First-principles data

[r2SCAN+rVV10 shifted to the HSE06 gap] C15H11ClO in P-1: refractive index at long wavelengths = 1.91, electronic permittivity = 3.64, refractive index at 589 nm = 2.02, birefringence at long wavelengths = 0.614, birefringence at 589 nm = 0.799, Abbe number = 8.8
[r2SCAN+U shifted to the HSE06 gap] CdCr2NdO8 in I-4m2: refractive index at long wavelengths = 2.22, electronic permittivity = 4.93, refractive index at 589 nm = 1.86, birefringence at long wavelengths = 0.204, birefringence at 589 nm = 1.956, onset of direct absorption at 1 per μm = 1.87 eV
[r2SCAN shifted to the HSE06 gap] Rb3Ag2HAs4O14 in P-1: refractive index at long wavelengths = 1.87, electronic permittivity = 3.49, refractive index at 589 nm = 2.29, birefringence at long wavelengths = 0.519, birefringence at 589 nm = 1.429, onset of direct absorption at 1 per μm = 2.36 eV
[r2SCAN+rVV10 shifted to the HSE06 gap] Br6Hg3PaSe2 in C2/m: refractive index at long wavelengths = 2.71, electronic permittivity = 7.35, refractive index at 589 nm = 2.79, birefringence at long wavelengths = 0.799, birefringence at 589 nm = 1.394, onset of direct absorption at 1 per μm = 0.83 eV
[r2SCAN shifted to the HSE06 gap] C4CdMg3O12 in R32: refractive index at long wavelengths = 1.66, electronic permittivity = 2.76, refractive index at 589 nm = 1.68, birefringence at long wavelengths = 0.186, birefringence at 589 nm = 0.195, Abbe number = 63
[r2SCAN+rVV10 shifted to the HSE06 gap] tvalchrelidzeite (AsHg3S3Sb): refractive index at long wavelengths = 3.08, electronic permittivity = 9.47, refractive index at 589 nm = 3.59, birefringence at long wavelengths = 0.100, birefringence at 589 nm = 0.122, onset of direct absorption at 1 per μm = 2.33 eV
[r2SCAN+rVV10 shifted to the HSE06 gap] C22H30N4O2 in P-1: refractive index at long wavelengths = 1.99, electronic permittivity = 3.96, refractive index at 589 nm = 2.47, birefringence at long wavelengths = 0.978, birefringence at 589 nm = 1.974, onset of direct absorption at 1 per μm = 2.45 eV
[r2SCAN+rVV10 shifted to the HSE06 gap] C7H6Cl2N2O in P21/c: refractive index at long wavelengths = 1.77, electronic permittivity = 3.14, refractive index at 589 nm = 1.81, birefringence at long wavelengths = 0.208, birefringence at 589 nm = 0.233, Abbe number = 26
[r2SCAN+rVV10 shifted to the HSE06 gap] BrClK in C2/m: refractive index at long wavelengths = 1.85, electronic permittivity = 3.40, refractive index at 589 nm = 1.95, birefringence at long wavelengths = 0.783, birefringence at 589 nm = 1.000, onset of direct absorption at 1 per μm = 3.74 eV
[r2SCAN+rVV10 shifted to the HSE06 gap] C15H15NO4 in P-1: refractive index at long wavelengths = 1.78, electronic permittivity = 3.17, refractive index at 589 nm = 1.85, birefringence at long wavelengths = 0.292, birefringence at 589 nm = 0.344, onset of direct absorption at 1 per μm = 2.98 eV
[r2SCAN shifted to the HSE06 gap] Sr2PdPuO6 in R-3: refractive index at long wavelengths = 2.88, electronic permittivity = 8.28, refractive index at 589 nm = 5.08, birefringence at long wavelengths = 0.134, birefringence at 589 nm = 1.565, onset of direct absorption at 1 per μm = 2.05 eV
[r2SCAN+U shifted to the HSE06 gap] PbFe(SeO4)2 in C2/m: refractive index at long wavelengths = 1.89, electronic permittivity = 3.59, refractive index at 589 nm = 1.94, birefringence at long wavelengths = 0.059, birefringence at 589 nm = 0.062, Abbe number = 25
[r2SCAN+rVV10 shifted to the HSE06 gap] C5H10N2O7P2 in P-1: refractive index at long wavelengths = 1.65, electronic permittivity = 2.72, refractive index at 589 nm = 1.67, birefringence at long wavelengths = 0.111, birefringence at 589 nm = 0.119, Abbe number = 55
[r2SCAN+rVV10 shifted to the HSE06 gap] MgCdSe2 in I-42d: refractive index at long wavelengths = 2.26, electronic permittivity = 5.13, refractive index at 589 nm = 2.41, birefringence at long wavelengths = 0.008, birefringence at 589 nm = 0.009, onset of direct absorption at 1 per μm = 2.60 eV
[r2SCAN shifted to the HSE06 gap with spin–orbit coupling] BaBiNa in P-62m: refractive index at long wavelengths = 3.30, electronic permittivity = 10.9, refractive index at 589 nm = 3.84, birefringence at long wavelengths = 0.035, birefringence at 589 nm = 0.338, onset of direct absorption at 1 per μm = 0.75 eV
[r2SCAN shifted to the HSE06 gap] BaF5In in C2/c: refractive index at long wavelengths = 1.42, electronic permittivity = 2.03, refractive index at 589 nm = 1.43, birefringence at long wavelengths = 0.009, birefringence at 589 nm = 0.010, Abbe number = 80
[r2SCAN+U shifted to the HSE06 gap] F8LiPbW in I-4: refractive index at long wavelengths = 1.68, electronic permittivity = 2.84, refractive index at 589 nm = 1.71, birefringence at long wavelengths = 0.066, birefringence at 589 nm = 0.070, Abbe number = 36
[r2SCAN+rVV10 shifted to the HSE06 gap] C10H10ClCrNO3 in P-1: refractive index at long wavelengths = 1.90, electronic permittivity = 3.60, refractive index at 589 nm = 1.98, birefringence at long wavelengths = 0.448, birefringence at 589 nm = 0.527, Abbe number = 13
[r2SCAN shifted to the HSE06 gap with spin–orbit coupling] ClOPaSe in R3m: refractive index at long wavelengths = 2.63, electronic permittivity = 6.91, refractive index at 589 nm = 3.26, birefringence at long wavelengths = 0.268, birefringence at 589 nm = 0.657, onset of direct absorption at 1 per μm = 2.10 eV
[r2SCAN shifted to the HSE06 gap] As2O8Zn3 in P21/c: refractive index at long wavelengths = 1.74, electronic permittivity = 3.02, refractive index at 589 nm = 1.76, birefringence at long wavelengths = 0.039, birefringence at 589 nm = 0.041, Abbe number = 45
[r2SCAN+rVV10 shifted to the HSE06 gap] BrCl2Cs4H in P2/m: refractive index at long wavelengths = 1.60, electronic permittivity = 2.57, refractive index at 589 nm = 1.63, birefringence at long wavelengths = 0.002, birefringence at 589 nm = 0.002, Abbe number = 32
[r2SCAN shifted to the HSE06 gap] FH3KO4P in P21/c: refractive index at long wavelengths = 1.48, electronic permittivity = 2.19, refractive index at 589 nm = 1.49, birefringence at long wavelengths = 0.050, birefringence at 589 nm = 0.051, Abbe number = 94
[r2SCAN shifted to the HSE06 gap] half-Heusler AlLiSn: refractive index at long wavelengths = 4.00, electronic permittivity = 16.0, refractive index at 589 nm = 5.68, onset of direct absorption at 1 per μm = 1.70 eV, calculated onset above band gap = 1.24 eV, onset of direct absorption at 10 per μm = 1.79 eV
[r2SCAN+rVV10 shifted to the HSE06 gap] C4H4N4O2 in Pccn: refractive index at long wavelengths = 1.87, electronic permittivity = 3.49, refractive index at 589 nm = 1.98, birefringence at long wavelengths = 0.560, birefringence at 589 nm = 0.737, onset of direct absorption at 1 per μm = 3.48 eV
[r2SCAN shifted to the HSE06 gap] AgAl2AsO6 in C2/c: refractive index at long wavelengths = 1.71, electronic permittivity = 2.93, refractive index at 589 nm = 1.73, birefringence at long wavelengths = 0.042, birefringence at 589 nm = 0.043, Abbe number = 50
[r2SCAN shifted to the HSE06 gap] Ag7AsS6 in P213: refractive index at long wavelengths = 2.69, electronic permittivity = 7.23, refractive index at 589 nm = 2.99, onset of direct absorption at 1 per μm = 1.52 eV, calculated onset above band gap = 0.02 eV, onset of direct absorption at 10 per μm = 2.62 eV
[r2SCAN shifted to the HSE06 gap] CaCd3F12Rb4 in Im-3m: refractive index at long wavelengths = 1.48, electronic permittivity = 2.20, refractive index at 589 nm = 1.49, Abbe number = 81, onset of direct absorption at 1 per μm = 7.38 eV, calculated onset above band gap = 1.62 eV
[r2SCAN+rVV10 shifted to the HSE06 gap] In2NpBr4F2 in C2/m: refractive index at long wavelengths = 2.10, electronic permittivity = 4.40, refractive index at 589 nm = 2.23, birefringence at long wavelengths = 0.239, birefringence at 589 nm = 0.314, onset of direct absorption at 1 per μm = 2.46 eV
[r2SCAN+U shifted to the HSE06 gap] TbYCr2O8 in F222: refractive index at long wavelengths = 2.15, electronic permittivity = 4.62, refractive index at 589 nm = 2.50, birefringence at long wavelengths = 0.172, birefringence at 589 nm = 0.142, onset of direct absorption at 1 per μm = 2.30 eV
[r2SCAN+rVV10 shifted to the HSE06 gap] Cs4NpS4 in I-42m: refractive index at long wavelengths = 1.90, electronic permittivity = 3.60, refractive index at 589 nm = 1.97, birefringence at long wavelengths = 0.029, birefringence at 589 nm = 0.039, Abbe number = 15
[r2SCAN shifted to the HSE06 gap] Eu2Si2O7 in P21/c: refractive index at long wavelengths = 1.92, electronic permittivity = 3.70, refractive index at 589 nm = 2.04, birefringence at long wavelengths = 0.099, birefringence at 589 nm = 0.155, Abbe number = 5.9
[r2SCAN+rVV10 shifted to the HSE06 gap] C19H14O2 in P-1: refractive index at long wavelengths = 1.81, electronic permittivity = 3.28, refractive index at 589 nm = 1.86, birefringence at long wavelengths = 0.256, birefringence at 589 nm = 0.287, Abbe number = 21